| formula | space group | system | theory | remark | result |
|---|---|---|---|---|---|
| ordered Ga0.25Al0.75P | P-43m | B at the Al position (B(Al)), chemically ordered alloy, elemental reservoirs (Δμi = 0 for all species) | r²SCAN with HSE06 band edges | not checked against measurements | E_form (EF at midgap) 1.91 eV; defect charge state q (EF at midgap) 0.00 e |
| m-hafnia | - | W at the Hf position adjacent to Si at the Hf position (W(Hf)–Si(Hf)), charge +1, spin 1/2, about C1 symmetry, nucleus: Hf with 7 O at 2.06 to 2.28 Å, 3.43 Å from the atom with the most spin | DD-PBE0 on HSE06 geometries | hardly checked against measurements for such a metal; the isotropic part lacks core polarization | isotropic component of the ¹⁷⁷Hf hyperfine tensor 25.6 MHz; dipolar ¹⁷⁷Hf hyperfine coupling constant T (A∥ = a_iso + 2T) 0.68 MHz |
| Si3Ge (space group P-4m2) in which V replaces 6.25% of the Ge atoms (7.5×10²⁰ cm⁻³) | - | periodically doped ordered alloy, neutral impurities, r2SCAN cell parameters from before doping, excluding SOC | LAK on r²SCAN geometries | not checked against measurements; one dopant per cell can't show mixed charge states | host-band free-carrier density normalised to the dopant density 0.00 |
| α-cristobalite SiO2(101) with 4.9 single silanols per nm² | - | N atom (in C8H19HfN2; bonded to 2 C and Hf) of the adsorbed product of the step O-Hf(NEt2)3* → O-Hf(NEt2)(NEtCHMe)* + HNEt2 (earlier: Hf(NEt2)4 binds at O-H and loses NEt2 as HNEt2), coverage 0.61 per nm² | HSE06 ΔSCF on r²SCAN+rVV10 geometries | not checked against measurements; the product may have lower forms | ΔBE N 1s vs. TDEAH(g), N bonded to 2 C and Hf -0.24 eV |
| wurtzite AlN | P63mc | Ca on Al's site next to interstitial H, charge -1, spin 1/2, about Cs symmetry, nucleus: N with 3 Al at 1.82 to 1.85 Å and 1 Ca at 2.21 Å, 2.13 Å from the atom with the most spin, mean of 2 alike | r²SCAN on HSE06 geometries | this charge is never the stable one; in a test radical the isotropic part was over 25% off the all-electron value | ¹⁴N isotropic hyperfine coupling constant 19.9 MHz; ¹⁴N dipolar HFCC A_dip (A∥ = A_iso + 2A_dip) 6.38 MHz |
| In-doped Σ13 (431)[-111] symmetric tilt grain boundary in bcc Mo | - | area per solute atom of 1.01 nm² | RPBE | only its sign in r2SCAN was checked against measurements | Rice-Wang change in work of separation per solute atom, solute at its most stable site on either fracture surface (negative if embrittling) -1.62 eV |
| amorphous In-Ga-Zn oxide (In:Ga:Zn = 1:1:2) | - | O atom (bonded to 1 Ga and 3 Zn; 3.01 Å from the defect) at an O vacancy holding two H (charge +2; as one H on metal and a hydroxyl; the missing O was bonded to 1 In, 1 Ga and 2 Zn; nearest metals Zn at 2.0 Å, Zn at 2.0 Å, In at 2.2 Å, Ga at 2.4 Å and Zn at 3.4 Å) | r²SCAN | not checked against measurements; a learned potential made the glass; without the cell's charged background, about 0.2 eV higher per unit of positive charge; with the core hole its sign may differ | initial-state O 1s binding energy relative to the average for oxygen in the defect-free film 0.60 eV; O 1s binding energy shift without final-state effects, relative to the same atom in the absence of the defect 0.20 eV |
| zinc-blende GaAs | F-43m | Ga on As's site next to Te on As's site, charge 0, spin 1/2, about Cs symmetry | PBEsol on HSE06 geometries | - | total spin population on the As atoms 0.41 electrons; total spin population on the Ga atoms 0.55 electrons; total spin population on the Te atoms 0.04 electrons |
| P42/nmc tetragonal Hf0.5Zr0.5O2:C (1.56% of anion sites) with charge-compensating V_O (1.56% of O sites) | - | fully relaxed, single Hf16Zr16CO62 SQS | LDA | not checked against measurements | min(apc, bpc, cpc) 5.027 Å; intermediate pseudocubic lattice parameter 5.027 Å; longest pseudocubic axis 5.090 Å |
| amorphous InZnO_x (In/Zn = 2/1) | - | O atom (bonded to 2 In and 1 Zn; 2.87 Å from the defect) at an O vacancy holding two H (charge +2; as one H on metal and a hydroxyl; the missing O was bonded to 4 In; nearest metals In at 1.9 Å, In at 2.4 Å, In at 2.5 Å, In at 2.9 Å and Zn at 3.5 Å) | HSE06 on r²SCAN geometries | such values missed their lab check; a learned potential made the glass | ¹⁷O C_Q 5.48 MHz |
| near-interface V_O, amorphous Al2O3 on 1L MoS2 | - | 5.3 Å from interface 2 in a-Al2O3, coordinated by 3 Al | HSE06+D3(BJ) | one site in one model; a nearby site is lower; a lower state of another sort isn't counted; not converged with the cell's size; a lower structure may be missing; this method missed its lab check | U_eff = E(q+1) + E(q−1) − 2E(q) at q = +1 -1.29 eV |
| surface reaction Ir(CH2CHCH2)3(ads) + O(ads) → Ir(CH2CHCH2)2(CH2CHCH)(ads) + OH(ads) on Ir(111) bearing 5.0 preadsorbed O per nm² | - | cell cross-section 1.61 nm^2 | harmonic transition-state theory on optB88-vdW//rev-vdW-DF2 | the same calculation in rev-vdW-DF2 missed its lab check on clean surfaces' barriers; the barrier may be too high, as the path starts above the reactants' lowest state; may be too fast, as any rise to the separated fragments isn't counted | log10 of the forward rate coefficient in s⁻¹ per surface site at 200 °C, for unit coverages of the reactants 1.1; log10 of the forward rate coefficient in s⁻¹ per surface site at 300 °C, for unit coverages of the reactants 3.2; log10 of the forward rate coefficient in s⁻¹ per surface site at 400 °C, for unit coverages of the reactants 4.7 |
| ordered Hf0.5Zr0.5O2 | Pc | H in an interstitial position adjacent to W at the Hf position (H(i)–W(Hf)), spin magnetic moments of 1 and 0 μB in charge states -2 and -3, respectively, metastable in charge state -3 | HSE06 + one-dimensional multiphonon theory | such values missed their lab check badly, and real capture can be far faster | direct multiphonon-emission cross section for conduction-band electron capture at 300 K, q = -2 1.9e-19 cm²; direct multiphonon-emission cross section for conduction-band electron capture at 150 K, q = -2 1.3e-20 cm²; direct multiphonon-emission cross section for conduction-band electron capture at 450 K, q = -2 7.2e-19 cm²; direct multiphonon electron capture coefficient at 300 K for the defect in charge state -2 1.7e-12 cm³/s; activation energy of the electron capture cross-section near 300 K, charge state -2 0.09 eV |
| wurtzite zinc(II) oxide | P63mc | H in an interstitial position adjacent to Sn at the Zn position (H(i)–Sn(Zn)), spin magnetic moments of 0 and 1 μB in charge states +3 and +2, respectively, metastable in charge state +3 | HSE06 | one charge is never the lowest (negative U); the pair isn't bound at some charges | ΔQ (+3/+2) 6.51 amu^½ Å; ΔR_max between charge states +3 and +2 1.42 Å |
| gaseous HfPhCl3 | - | name: trichloro(phenyl)hafnium | G0W0@ωB97X-D3(BJ)//ωB97X-D3(BJ) | not checked against measurements | binding energy of occupied level 1, counted from the highest, with levels of like energy grouped 9.5 eV; binding energy of occupied level 2, counted from the highest, with levels of like energy grouped 10.3 eV; binding energy of occupied level 3, counted from the highest, with levels of like energy grouped 11.8 eV; binding energy of occupied level 4, counted from the highest, with levels of like energy grouped 12.1 eV; binding energy of occupied level 5, counted from the highest, with levels of like energy grouped 12.4 eV; binding energy of occupied level 6, counted from the highest, with levels of like energy grouped 12.6 eV |
| additional F atom in a-Ir45Ta55 | - | mean of the per-cell values | r²SCAN | not checked against measurements; a site's energy may be too low, if the glass itself settled; a most stable site has a host atom moved to another place, and a lower one may have been missed; the search's rougher settings may have chosen the wrong site or path; an unconverged hop may be higher; a learned potential made the glass | zero-point energy correction to the activation energy for diffusion -0.01 eV |
| diffusion of the pair of substitutional Cl and a vacancy on Al sites along the coincidence interface of Al3Sc(111) with Ti-terminated TiN(111) | - | 1:4 supercell match, relative rotation 0°, with the strain (-3.4% and -3.4%) applied to TiN | r²SCAN | this method missed its lab check; an idealized interface | Em along [10-1] 1.67 eV; Em along [-12-1] 1.67 eV; lowest-direction migration energy relative to bulk 0.07 eV; migration barrier in the easiest direction minus the bulk's, plus the segregation energy 0.06 eV |
| amorphous InZnO_x (In/Zn = 1/1) | - | hydroxyl's O at an O vacancy holding two H (charge +2) | HSE06 on r²SCAN geometries | such values missed their lab check; a learned potential made the glass; some sites aren't minima in HSE06; some sites include a lasting rearrangement of the glass | mean magnitude of the ¹⁷O quadrupolar coupling constant C_Q over 7 sites 4.61 MHz; smallest magnitude of C_Q = e²qQ/h for ¹⁷O among 7 sites 3.64 MHz; maximum magnitude of the ¹⁷O quadrupolar coupling constant C_Q over 7 sites 5.85 MHz; 1σ spread in the magnitude of C_Q(¹⁷O) across 7 sites 0.83 MHz |
| c-boron nitride | - | Si at the B position adjacent to Mg at the B position (Si(B)–Mg(B)), charge +1, spin 1/2, about Cs symmetry, nucleus: N with 4 B at 1.56 to 1.57 Å, 2.32 Å from the atom with the most spin | DD-PBE0 on HSE06 geometries | - | ¹⁴N isotropic hyperfine coupling constant 5.32 MHz; ¹⁴N dipolar HFCC A_dip (A∥ = A_iso + 2A_dip) 4.66 MHz; ¹⁴N nuclear quadrupole coupling constant 0.60 MHz; Voronoi atomic spin population ρ 0.072 electrons |
| monoclinic gallium(III) oxide | - | vacant O site adjacent to Ti at the Ga position (Va(O)–Ti(Ga)), Ga site with 6 O neighbours at a mean 2.00 Å and O site with 3 Ga neighbours at a mean 1.87 Å, magnetic moment 0 μ_B at q = +1 and 1 μ_B at q = 0 | r²SCAN | the pair isn't bound at some charges; this method missed its lab check | charge-state transition level (+/0) referenced to the VBM 2.76 eV; charge-state transition level (+/0) under the CBM 0.26 eV |
| amorphous Ga-Zn oxide (Ga:Zn = 1:5) | - | Zn atom (bonded to 4 O; 2.45 Å from the defect) at interstitial H (charge -1; as a hydroxyl; nearest metals Zn at 2.3 Å, Zn at 2.3 Å, Zn at 2.4 Å, Zn at 2.4 Å and Zn at 2.5 Å) | r²SCAN | not checked against measurements; a learned potential made the glass; it may ionize in a larger cell; metals trap two of the electrons, and in HSE06 such forms are almost never as stable as charge +1; includes a lasting rearrangement of the glass; without the cell's charged background, about 0.2 eV higher per unit of positive charge; with the core hole its sign may differ | initial-state Zn 1s binding energy relative to the average for zinc in the defect-free film 0.05 eV; Zn 1s binding energy shift without final-state effects, relative to the same atom in the absence of the defect 0.14 eV |
| Bi3SbTe6 | R-3m | Si in an interstitial position (Si(i)), ordered phase of the alloy | HSE06 | a lower state may be missing; a further charge may be stable; this method missed its lab check | highest stable defect charge state 4 e; minimum stable charge q_min 0.00 e |
| amorphous Si3N4 with 4.3 NH2 and 4.3 NH per nm² | - | etch step (*N)3SiF + HCl(g) → (*N)2SiClF + *NH (HCl breaking the Si-N back bond), at the Si that starts bonded to F at 1.60, N at 1.73, N at 1.76 and N at 1.78 Å, whose 1.73 Å bond breaks, 1.16 nm² cell | r²SCAN+rVV10 | not checked against measurements; a proton is already shared or passed in the adsorbed state; one patch of a glass that a learned potential made; one site of one small amorphous model; the surface is metastable, as it has a lower form | energy of adsorption before reaction (negative = favourable) -1.13 eV |
| bare WC(0001), ending in W | - | ordered monolayer of the carboxylic acid C19H38O2 (R-COOH → RCOO* + ½ H2, R = octadecyl) | r²SCAN+rVV10 on rev-vdW-DF2 geometries | not checked against measurements; a small difference, which magnifies errors; at one density or more, a carboxylate has bent over, and binds through its carbon too | ΔE_rxn per additional molecule for a coverage change from 3.90 to 4.55 nm⁻² (exothermic if negative) -4.2 eV; ΔE_rxn per additional molecule for a coverage change from 4.55 to 5.47 nm⁻² (exothermic if negative) -3.9 eV |
| Zr diffusion along the Σ5 (310)[001] symmetric tilt grain boundary in fcc Rh | - | - | r²SCAN | this method missed its lab check; may depend on the cell's width | E_seg relative to the most stable bulk Rh site (negative = bound) -0.88 eV |
| bilayer of H-MoSTe (S-Mo-Te from the bottom) in AbA CbC stacking | - | bottom-up stacking notation, uppercase anions | rev-vdW-DF2 | not checked against measurements; rough, as the gap is nearly or fully closed; sensitive to the choice of valence shells | total energy minus that of the AbA BaB stacking sequence 25.29 meV per unit cell; vertical distance between the nearest atomic planes of adjacent layers 3.288 Å |
| germanium (space group Fd-3m) substitutionally doped with vanadium to 6.8×10²⁰ atoms/cm³ (1.56 atomic percent) | - | non-SOC calculation, ordered array of neutral impurities, host at its undoped r2SCAN lattice constants, conduction band edge defined at L | LAK on r²SCAN geometries | not checked against measurements | depth of EF below the valence-band edge for rigid undoped-host bands with the same hole count 0.322 eV; g(EF) of the undoped host in the rigid-band model at equal hole concentration 3.5e+21 per eV per cm³ |
| diffusion of the interstitial B along the Σ11 (113)[1-10] symmetric tilt grain boundary in fluorite CoSi2 | - | - | GGA-PBEsol | not checked against measurements; a path might leave an antisite behind; the defect's lowest form includes an antisite, and might come apart; some host atoms leave their sites in the lowest form | lowest-direction migration energy relative to bulk -0.87 eV; migration barrier in the easiest direction minus the bulk's, plus the segregation energy -0.83 eV |
| reaction H2* + I* → HI* + H* on Si-terminated HfSi(210) (axes b < c < a) | - | - | rev-vdW-DF2 | this method missed its lab check | transition-state energy relative to the separately adsorbed reactants 1.43 eV |
| the (40-43) twin boundary in WC-type TaN | - | - | r²SCAN | not checked against measurements; a lower structure may exist; the cut leaves faces that lie above the crystal's plain ones | work of separation, W_sep 4.02 J m⁻² |
| chlorinated α-Al2O3(0001), with 5.1 terminal Cl and 5.1 bridging OH per nm² | - | surface O atom (bonded to 3 Al, and to Si of the adsorbate; 2.7 Å below the adsorbate-free surface's top heavy atom; one of 3 alike) beside the adsorbed product of the step O-H* + SiH3(NiPr2) → O-SiH3* + HNiPr2, coverage 0.73 per nm² | PBEsol ΔSCF on r²SCAN+rVV10 geometries | its lab check passed, but had no case like this; the product may have lower forms | BE(O 1s) relative to E_vac of the surface prior to adsorption (single-line experimental calibration) 538.62 eV; ΔEB(O 1s) relative to the substrate line 0.58 eV |
| amorphous InGaZnO4 with 6.9 OH per nm² | - | band of the Ga-O stretch of O bonded to Ga and Si (mixed with the Si-O stretch of O bonded to Ga and Si; 2 modes per cell) at the reacting site after the step O-H* + O-SiH2(NEt2)* → (O)2SiH2* + HNEt2 (earlier: SiH2(NEt2)2 binds at O-H and loses NEt2 as HNEt2), 1.2 nm² cell | rev-vdW-DF2 | such values missed their lab check in r2SCAN+rVV10; one small patch, and a learned potential made the glass; the product may have lower forms | intensity-weighted centroid of the harmonic frequencies 520 1/cm |